First-principles data

bare β-Si3N4 (10-10) surface, surface Si atom (bonded to 3 N, and to Cl of the adsorbate; 0.4 Å above the adsorbate-free surface's top heavy atom) beside reacted AlMe2Cl (split into CH3Al (on N), CH3 (on Si) and Cl (on Si)), coverage 0.76 per nm² / r2SCAN on r2SCAN+rVV10 geometries (remark: other products may be lower) / Bader effective charge of silicon in the ground state 3.05 e / q_Bader(Si) with the core hole (hole charge included) 2.89 e
bare NiSi(010), in the setting Pnma, whose b is the shortest axis, Si atom (in C3H9Si; bonded to 3 C, and to Si of the surface) of reacted SiMe3F (split into C3H9Si (on Si) and F (on Si)), coverage 0.89 per nm² / r2SCAN on r2SCAN+rVV10 geometries (remark: the thin slab distorts; the surface is metastable, as it has a lower form; other products may be lower) / Bader effective charge of silicon in the ground state 2.32 e / q_Bader(Si) with the core hole (hole charge included) 1.03 e / core-hole-induced increase in the adsorbate's Bader electron count (overestimates CT) 1.14
dehydrated amorphous SiO2 surface exposing strained silicon atoms and bearing 1.4 free OH groups per square nanometer, surface Si atom (bonded to 3 O, and to O of the adsorbate; 1.3 Å below the adsorbate-free surface's top heavy atom) beside reacted CO2 (inserted into a surface Si-O bond), coverage 0.69 per nm² / r2SCAN on r2SCAN+rVV10 geometries (remark: one small patch, and a learned potential made the glass; the surface is metastable, as it has a lower form; other products may be lower) / Bader effective charge of silicon in the ground state 3.22 e / q_Bader(Si) with the core hole (hole charge included) 3.48 e
clean Si(100)-p(2×2) surface with asymmetric dimers, surface Si atom (bonded to 3 Si, and to Cl of the adsorbate; 0.4 Å below the adsorbate-free surface's top heavy atom; one of 2 alike) beside intact adsorbed ZrCl4, coverage 0.85 per nm² / r2SCAN on r2SCAN+rVV10 geometries (remark: partly dissociated, with a bond stretched by over 18%; at best metastable, as a reacted form is lower) / Bader effective charge of silicon in the ground state 0.28 e / q_Bader(Si) with the core hole (hole charge included) -0.69 e / initial-state ΔBE(Si 2p3/2) range across like atoms (max − min) 0.11 eV
4H-SiC, nearest-neighbor v_Si–B_C pair, 4H polytype, charge -3, on the Si site with 4 C at 1.88 to 1.89 Å and the C site with 4 Si at 1.88 to 1.90 Å / r²SCAN / mean Bader charge on 3 Si atoms at 2.4 Å from the defect centre 2.56 e / mean Bader charge on 3 C atoms at 2.5 Å from the defect centre -2.60 e / mean Bader charge on 6 Si atoms at 3.2 Å from the defect centre 2.74 e / mean Bader charge on 3 Si atoms at 3.8 Å from the defect centre 2.73 e
bare (111)-oriented aluminum surface, Si atom (in Cl3Si; bonded to 3 Cl, and to Al of the surface) of reacted SiCl4 (split into Cl3Si (on Al) and Cl (on Al)), coverage 0.91 per nm² / r2SCAN on r2SCAN+rVV10 geometries (remark: other products may be lower) / Bader effective charge of silicon in the ground state 1.50 e / q_Bader(Si) with the core hole (hole charge included) 1.09 e / core-hole-induced increase in the adsorbate's Bader electron count (overestimates CT) 0.66
InP in F-43m, no. 216, Si_In at the ISF on the (111) plane, charge +1 / r2SCAN (VASP) / Bader charge of Si at the site nearest the fault plane 1.8 e / distance from Si on the site closest to the fault plane to its nearest P neighbor 2.307 Å / off-center displacement of Si at the site closest to the fault plane 0.01 Å / Q_Bader(Si), far from the fault 1.8 e / smallest silicon–phosphorus separation well away from the fault 2.307 Å / Si off-site displacement (far from the fault plane) 0.00 Å
clean CoSi2(111) with the surface stacking sequence Si/Co/Si, surface Si atom (bonded to 3 Co and 3 Si, and to O of the adsorbate; 0.2 Å below the adsorbate-free surface's top heavy atom) beside intact adsorbed CF3COOH, coverage 0.91 per nm² / r2SCAN on r2SCAN+rVV10 geometries (remark: at best metastable, as a reacted form is lower) / Bader effective charge of silicon in the ground state 0.77 e / q_Bader(Si) with the core hole (hole charge included) -0.04 e